compound  case  functional  remark  result
a-HfO2 (F coverage: 6.7 nm⁻²)  reaction F* + Hf(MeCp)2Me(OMe) → Me* + Hf(MeCp)2F(OMe) (Hf(MeCp)2Me(OMe) = methoxo(methyl)bis(methylcyclopentadienyl)hafnium), 1.19 nm² supercell, gas pressure 10 Pa  transition-state theory on rev-vdW-DF2//r2SCAN+rVV10  this method missed its lab check on sticking probabilities; a lower path may exist; one patch of a glass that a learned potential made; the slab has a lower form; with estimated vibrations  log10 of the rate constant of the reaction from the adsorbed state in s⁻¹ (250 °C) -0.1
amorphous SiO2 with 4.1 OH per nm²  reaction O-[C3H9Si]* + AlHMe2 → O-AlHMe* + [C3H9Si]Me (AlHMe2 = hydridodimethylaluminium) at a full inhibitor layer of (dimethylamino)trimethylsilane (bound by SiMe3(NMe2) + H* → SiC3H9* + C2H7N; 2.8 per nm²), 1.45 nm² cell, gas at 10 Pa  transition-state theory on ωB97M-V//r2SCAN+rVV10  not checked against measurements; one patch of a glass that a learned potential made; the slab has a lower form; with estimated vibrations  log10 of the net rate per site in s⁻¹, ignoring competing reactions (150 °C) -9.0; log10 of the net rate per site in s⁻¹, ignoring competing reactions (250 °C) -7.7; log10 of the net rate per site in s⁻¹, ignoring competing reactions (350 °C) -6.8
Co (0001), bare  reaction [C4H7O]* + MoO2Cl2 → Cl* + [C4H7O]MoO2Cl* at a full inhibitor layer of butanal (bound by butanal → C4H7O* + ½ H2; 6.1 per nm²), less one molecule per cell,, simulation cell cross-section 1.47 nm²  optB88-vdW//r2SCAN+rVV10  not checked against measurements; the reference layer relaxed to a lower form  reaction energy (from the separated reactants to the adsorbed products) -1.28 eV
bare NiAl(110) surface  reaction MoF6 → MoF5* + F*, 0.92 nm² supercell, gas pressure 10 Pa  transition-state theory on rev-vdW-DF2//r2SCAN+rVV10  this method missed its lab check on sticking probabilities; a higher saddle may lie on the way; a lower path may exist; other bonds change too; the adsorbed molecule has a nearly broken bond  Arrhenius activation energy of the reaction from the adsorbed state (250 °C) 0.03 eV; log10 of the rate constant of the reaction from the adsorbed state in s⁻¹ (250 °C) 12.6
a-WO3 with 4.1 OH/nm² (W native oxide model)  reaction Ru(PhEt)(Et-chd) → C16H21Ru* + H* (by C-H scission; Ru(PhEt)(Et-chd) = (1-ethyl-1,4-cyclohexadiene)(ethylbenzene)ruthenium), 1.46 nm² supercell, gas pressure 10 Pa  transition-state theory on HSE06-D3(BJ)//r2SCAN+rVV10  r2SCAN+rVV10 missed its lab check on sticking probabilities; a lower path may exist; an electron probably moves on adsorption; crowded by its periodic images; its electronic state is in doubt; one patch of a glass that a learned potential made; the adsorbed molecule is an ion; the path was followed in a higher electronic state; with estimated vibrations  log10 of the rate constant of the reaction from the adsorbed state in s⁻¹ (250 °C) 0.3
bare Pt(111)  reaction C4H10O3P* + H2O → BuPO3H2 + OH* at a full inhibitor layer of butylphosphonic acid (bound by BuPO3H2 → PC4H10O3* + ½ H2; 4.8 per nm²), 1.67 nm² cell  optB88-vdW//r2SCAN+rVV10  r2SCAN+rVV10 missed its lab check on layers' densities and losses; a higher saddle may lie on the way  activation barrier (from the adsorbed state) 1.65 eV; transition-state energy (relative to the separated reactants) 1.28 eV
bare cubic TaN(100), distorted  reaction MoCl5 → MoCl4* + Cl* at a full inhibitor layer of pyridine (bound by pyridine → C5H4N* + ½ H2; 5.2 per nm²), less one molecule per cell,, 1.54 nm² cell, gas at 10 Pa  transition-state theory on r2SCAN+rVV10  not checked against measurements; each molecule is taken to wait as the bound ion; from a constrained structure, not a true saddle; the adsorbed precursor is ionized, so this holds only at about one per cell; the ideal slab's distortion is peculiar to this cell; the product can fall back, so it assumes a further step that takes 1 s; the top may be a constrained point on the way into the layer; with estimated vibrations  log10 of the net rate per site in s⁻¹, ignoring competing reactions (250 °C) 2.7; log10 of the net rate per site in s⁻¹, ignoring competing reactions (400 °C) 1.5; log10 of the net rate per site in s⁻¹, ignoring competing reactions (550 °C) 0.7
hexagonal La2O3(0001) surface with a hydroxyl density of 10.0 OH/nm²  reaction [C4H9S]* + Ru(EtCp)2 → EtCp* + [C4H9S]Ru(EtCp) (Ru(EtCp)2 = bis(ethylcyclopentadienyl)ruthenium) at a full inhibitor layer of butanethiol (bound by BuSH + OH* → C4H9S* + H2O; 5.8 per nm²), less one molecule per cell,, 1.20 nm² supercell, gas pressure 10 Pa  transition-state theory on rev-vdW-DF2//r2SCAN+rVV10  not checked against measurements; from a constrained structure, not a true saddle; other bonds change too; the final products' energy is unknown; the slab has a lower form; the surface has many forms, and lower ones may exist; with estimated vibrations  log10 of the net rate per site in s⁻¹, ignoring competing reactions (150 °C) -71.8; log10 of the net rate per site in s⁻¹, ignoring competing reactions (250 °C) -58.4; log10 of the net rate per site in s⁻¹, ignoring competing reactions (350 °C) -49.3
a-Si3N4 with 4.3 NH2/nm² and 4.3 NH/nm²  reaction N-H* + HfCl4 → N-HfCl3* + HCl at a full inhibitor layer of octylphosphonic acid (bound by OctPO3H2 + NH2* → PC8H18O3* + NH3; 4.3 per nm²), less one molecule per cell,, 1.16 nm² supercell, gas pressure 10 Pa  transition-state theory on HSE06-D3(BJ)//r2SCAN+rVV10  not checked against measurements; its edge-sharing tetrahedra may be unusually reactive; one patch of a glass that a learned potential made; the reference layer relaxed to a lower form; the slab has a lower form; with estimated vibrations  log10 of the rate constant of the reaction from the adsorbed state in s⁻¹ (250 °C) -0.8
bare Ru(0001)  reaction Co(CO)3(NO) → Co(CO)2(NO)* + CO* at a full inhibitor layer of (dimethylamino)trimethylsilane (bound by SiMe3(NMe2) → SiC5H14N* + ½ H2; 1.9 per nm²), less one molecule per cell,, 1.57 nm² cell  rev-vdW-DF2//r2SCAN+rVV10  not checked against measurements; an unconfirmed saddle  transition-state energy (relative to the separated reactants) -3.75 eV; shift of the transition-state energy by the inhibitor (inhibited less uninhibited surface, each at its best site) -0.39 eV
Rh (111), bare  reaction [C4H9S]* + Ru(EtCp)2 → EtCp* + [C4H9S]Ru(EtCp) (Ru(EtCp)2 = bis(ethylcyclopentadienyl)ruthenium) at a full inhibitor layer of butanethiol (bound by BuSH → C4H9S* + ½ H2; 7.0 per nm²), less one molecule per cell,, 0.99 nm² supercell, gas pressure 10 Pa  transition-state theory on r2SCAN+rVV10  not checked against measurements; an inhibitor lifts off the surface, over an unknown barrier; from a constrained structure, not a true saddle; r2SCAN+rVV10's magnetism here may be an artefact; the reference layer relaxed to a lower form; with estimated vibrations  log10 of the prefactor of the reaction from the adsorbed state in s⁻¹ (250 °C) 13.0; log10 of the rate constant of the reaction from the adsorbed state in s⁻¹ (250 °C) -53.9
a-Al2O3 (F coverage: 7.2 nm⁻²)  bis(ethylbenzene)molybdenum adsorbed, simulation cell cross-section 2.22 nm²  rev-vdW-DF2//r2SCAN+rVV10  not checked against measurements; a structure isn't fully relaxed; one patch of a glass that a learned potential made; the slab has a lower form  molecular adsorption energy (negative if bound) -1.16 eV
Mo (110), bare  reaction MoO2Cl2 → MoO2Cl* + Cl* at a full inhibitor layer of CF3C2H4SH (bound by CF3C2H4SH → C3H4SF3* + ½ H2; 5.9 per nm²), 1.54 nm² supercell, gas pressure 10 Pa  transition-state theory on r2SCAN+rVV10  not checked against measurements; from a constrained structure, not a true saddle; the inhibitors move aside, over an unknown barrier; the rate leaves out the wait in a deeper state, so may be far too fast; the top may be a constrained point on the way into the layer; with estimated vibrations  log10 of the net rate per site in s⁻¹, ignoring competing reactions (250 °C) -27.5; log10 of the net rate per site in s⁻¹, ignoring competing reactions (400 °C) -21.5; log10 of the net rate per site in s⁻¹, ignoring competing reactions (550 °C) -17.6
bare TiN(100) surface  reaction [C4H7O2]* + Ru(EtCp)2 → EtCp* + [C4H7O2]Ru(EtCp)* (Ru(EtCp)2 = bis(ethylcyclopentadienyl)ruthenium) at a full inhibitor layer of butanoic acid (bound by nPrCOOH → C4H7O2* + ½ H2; 5.6 per nm²), less one molecule per cell,, simulation cell cross-section 1.78 nm²  r2SCAN+rVV10  not checked against measurements; a lower path may exist; from a constrained structure, not a true saddle  transition-state energy (relative to the separated reactants) 4.98 eV; activation barrier (from the adsorbed state) 5.73 eV
a-Ta2O5 (4.7 OH nm⁻²) bearing O-Ru(dmpd)* from O-H* + Ru(dmpd)2 → O-Ru(dmpd)* + Hdmpd  reaction Ru(dmpd)* + H2 → RuH(dmpd)* + H* (with that H on an atom that held the fragment), simulation cell cross-section 1.27 nm²  r2SCAN+rVV10  not checked against measurements; a lower path may exist; an unconfirmed saddle; one patch of a glass that a learned potential made; the adsorbed and transition states count from slightly different forms of the surface; the precursor's own reaction is doubtful; the slab has a lower form  activation barrier (from the adsorbed state) 1.12 eV
OH/H2O-terminated GaN(0001), with OH on 3/4 and H2O on 1/4 of the topmost Ga atoms  Mo(CO)6 adsorbed, simulation cell cross-section 1.05 nm²  r2SCAN+rVV10  the polar slab has an unscreened field; the slab has a lower form  change in the cell's dipole moment on adsorption (positive if its positive end points outward) 0.02 e Å; zero-point correction to the adsorption energy 0.01 eV; harmonic entropy of adsorption (250 °C, 1 bar) -166 J/(mol K)
OH/H-terminated Si0.5Ge0.5(100) (Si-OH and Ge-H on every dimer, alternating from side to side along the row)  reaction Ge-H* + MoOCl4 → Ge-MoOCl3* + HCl, simulation cell cross-section 1.22 nm²  optB88-vdW//r2SCAN+rVV10  r2SCAN+rVV10 missed its lab check on barriers; one random arrangement of the alloy  transition-state energy (relative to the separated reactants) -0.84 eV
Cl-covered Cu(100) (θ = 0.5 ML, fourfold hollow, c(2×2))  reaction Ru(tmm)(CO)3 → C7H5O3Ru* + H* (by C-H scission, on the surface's metal atoms; Ru(tmm)(CO)3 = tricarbonyl(trimethylenemethane)ruthenium), 1.01 nm² supercell, gas pressure 10 Pa  transition-state theory on r2SCAN+rVV10  this method missed its lab check on sticking probabilities; a higher saddle may lie on the way; with estimated vibrations  log10 of the prefactor of the reaction from the adsorbed state in s⁻¹ (250 °C) 12.2; log10 of the rate constant of the reaction from the adsorbed state in s⁻¹ (250 °C) -13.7
amorphous MoO3 with 4.1 OH per nm² (a model of molybdenum's native oxide)  reaction Ru(EtCp)2 → C14H17Ru* + H* (by C-H scission; Ru(EtCp)2 = bis(ethylcyclopentadienyl)ruthenium) at a full inhibitor layer of aniline (bound by aniline + OH* → C6H6N* + H2O; 2.7 per nm²), 1.46 nm² cell, gas at 10 Pa  transition-state theory on r2SCAN+rVV10  not checked against measurements; from a constrained structure, not a true saddle; one patch of a glass that a learned potential made; the product can fall back, so it assumes a further step that takes 1 s; with estimated vibrations  log10 of the net rate per site in s⁻¹, ignoring competing reactions (150 °C) -6.2; log10 of the net rate per site in s⁻¹, ignoring competing reactions (250 °C) -7.7; log10 of the net rate per site in s⁻¹, ignoring competing reactions (350 °C) -8.6
W (110), bare  reaction C8H20NSi* → CH2* + C7H18NSi* at a full inhibitor layer of (tert-butyl)(dimethylamino)dimethylsilane (bound by SiMe2(tBu)(NMe2) → SiC8H20N* + ½ H2; 2.0 per nm²), simulation cell cross-section 1.48 nm²  RPBE//r2SCAN+rVV10  r2SCAN+rVV10 missed its lab check on layers' densities and losses  activation barrier 0.80 eV
bare Cu(111) as against amorphous SiO2 with 4.1 × 10¹⁴ OH/cm²  initial uptake of Co(CO)3(NO) with no inhibitor, precursor pressure of 10 Pa  transition-state theory on rev-vdW-DF2//r2SCAN+rVV10 (no better than guessing on published processes)  this method missed its lab check on sticking probabilities; first steps on ideal surfaces, not a film's selectivity; one patch of a glass that a learned potential made; the limits are for a further step that takes 1 s or no time; the slab has a lower form; this approach missed its lab check on selectivity  lower limit of log10 of the uptake rate on Cu(111) over that on SiO2 (150 °C) 11.2; lower limit of log10 of the uptake rate on Cu(111) over that on SiO2 (250 °C) 6.4; lower limit of log10 of the uptake rate on Cu(111) over that on SiO2 (350 °C) 3.2; upper limit of log10 of the uptake rate on Cu(111) over that on SiO2 (150 °C) 14.9; upper limit of log10 of the uptake rate on Cu(111) over that on SiO2 (250 °C) 12.0; upper limit of log10 of the uptake rate on Cu(111) over that on SiO2 (350 °C) 10.0
amorphous TiO2 surface with an OH density of 4.1 nm⁻² and chemisorbed O-Mo(PhEt)(PhEt·H)* formed when Mo(PhEt)2 reacts at O-H* with H transferred to one ethylbenzene ligand  reaction Mo(PhEt)(PhEt·H)* + H2 → MoH(PhEt)* + PhEt·H2, 1.46 nm² supercell, gas pressure 10 Pa  transition-state theory on HSE06-D3(BJ)//r2SCAN+rVV10  not checked against measurements; a lower path may exist; one patch of a glass that a learned potential made; other bonds change too; the precursor's own reaction is doubtful  Arrhenius activation energy of the reaction from the adsorbed state (250 °C) 0.82 eV; log10 of the rate constant of the reaction from the adsorbed state in s⁻¹ (250 °C) 2.8; log10 of the reverse rate constant in s⁻¹ (250 °C) 11.8; log10 of the reaction probability per collision (250 °C) -10.5
hydroxylated wurtzite ZnO(0001), with 5.6 bridging OH per nm²  tetrakis(dimethylamido)hafnium adsorbed on a full inhibitor layer of butanethiol (bound by BuSH + OH* → C4H9S* + H2O; 5.5 per nm²), 1.44 nm² cell  rev-vdW-DF2//r2SCAN+rVV10  not checked against measurements; the polar slab has an unscreened field  molecular adsorption energy (negative if bound) -0.48 eV
amorphous Si2N2O surface terminated with 1.7 NH2, 3.4 OH and 3.4 NH groups per nm²  reaction O-H* + Hf(NMe2)4 → O-Hf(NMe2)3* + HNMe2 (Hf(NMe2)4 = tetrakis(dimethylamido)hafnium) at a full inhibitor layer of (dimethylamino)trimethylsilane (bound by SiMe3(NMe2) + H* → SiC3H9* + C2H7N; 2.5 per nm²), 1.18 nm² supercell, gas pressure 10 Pa  transition-state theory on optB88-vdW//r2SCAN+rVV10  not checked against measurements; from a constrained structure, not a true saddle; its edge-sharing tetrahedra may be unusually reactive; one patch of a glass that a learned potential made; the final products' energy is unknown; the slab has a lower form; with estimated vibrations  log10 of the net rate per site in s⁻¹, ignoring competing reactions (150 °C) -51.3; log10 of the net rate per site in s⁻¹, ignoring competing reactions (250 °C) -43.3; log10 of the net rate per site in s⁻¹, ignoring competing reactions (350 °C) -37.8